Task: estimate the DFT (r2SCAN) result for MgB2C2 (Cmce).
Answer: incompressibility 165 GPa

Task: estimate the DFT (r2SCAN) result for Ni$_3$CoSi$_8$ (Cmmm).
Answer: density ρ 4.99 g/cc, atomization energy per atom 5.07 eV/atom and DOS(E$_F$) 0.123 per eV per atom

Task: estimate the r2SCAN+rVV10, harmonic result for TlAgI2 (I4/mcm).
Answer: RMS displacement of Ag along one axis at 298 K (r2SCAN+rVV10) 0.211 angstrom

Task: estimate the DFT (r2SCAN) result for Fe$_3$CrSi$_4$ (R3) (remark: the magnetic order is undecided).
Answer: largest atom-resolved magnetic moment 1.87 μB, magnetization 0.00 T, abs((N_↑ − N_↓)/(N_↑ + N_↓)) at E$_F$ 0.00 % and ferromagnetic stabilization energy relative to the lowest competing magnetic order -2 meV per magnetic atom

Task: estimate the strained cells' levels (r2SCAN, without spin-orbit coupling) result for ordered SnTe$_{0.2}$S$_{0.8}$ (Cmc2$_1$).
Answer: hole deformation potential Ξ$_h$ 1.5 eV

Q: What does Boltzmann equation in PET-MAD, on a structure that the potential relaxed and DFT didn't give for SnGa$_3$LiP$_4$ (P3m1) (temperature: 300)?
A: The mean phonon thermal conductivity κ$_{ph}$ at 300 K from the Peierls-Boltzmann equation with a learned interatomic potential is 12.97 W/(m K), the κ$_{ph}$ at 300 K along the most thermally conductive direction, from the BTE using a machine learning potential (MLP) is 17.97 W/(m K), the MLIP-BTE phonon thermal conductivity at 300 K, minimised over all directions is 2.96 W/(m K), the κ$_L$,max/κ$_L$,min at 300 K (MLIP, BTE) is 6.06, the mean lattice contribution to the thermal conductivity at 300 K with all elements monoisotopic (Boltzmann equation, machine-learnt potential) is 13.75 W/(m K) and the mean frequency-normalised phonon linewidth at 300 K from MLIP-based Boltzmann transport is 2.06 %.

Q: What does r2SCAN+rVV10 give for the (0001) surface of Hg3Mo8Se16 (P-3m1)?
A: The ionization potential (IP) is 5.22 eV.

Task: estimate the phonons alone in r2SCAN, at 300 K result for Li$_2$BC (R3m) (spin-orbit: if heavy).
Answer: resistivity due to electron-phonon scattering at 300 K 7.04 μΩ cm and r2SCAN electron mean free path at 300 K, including any spin-orbit correction 26.1 nm